First-principles data

Task: estimate the r²SCAN ΔSCF on r²SCAN+rVV10 geometries result for a surface Hf atom (bonded to 6 O, and to O of the adsorbate; 3.2 Å below the adsorbate-free surface's top heavy atom; one of 3 alike) beside intact adsorbed Hf(OMe)4 on amorphous HfO2 with 6.7 OH per nm² (coverage 0.84 per nm²) (remark: its lab check passed, but had no case like this; one small patch, and a learned potential made the glass; its calibration, in a metal, may not carry over; less sure for a transition metal in a compound).
Answer: Hf 4f7/2 core-level binding energy (CLBE, from the surface's pre-adsorption vacuum level, aligned to one measured peak) 20.75 eV

Q: What does PBEsol ΔSCF on r²SCAN+rVV10 geometries give for a Hf atom (bonded to 4 I, and to O of the surface) of intact adsorbed HfI4 on α-cristobalite SiO2(101) surface with 4.9 single silanol groups per nm² (coverage 0.61 per nm²) (remark: its lab check passed, but had no case like this; its calibration, in a metal, may not carry over; less sure for a transition metal in a compound)?
A: The Hf 4f7/2 core-level binding energy (CLBE, from the surface's pre-adsorption vacuum level, aligned to one measured peak) is 22.35 eV.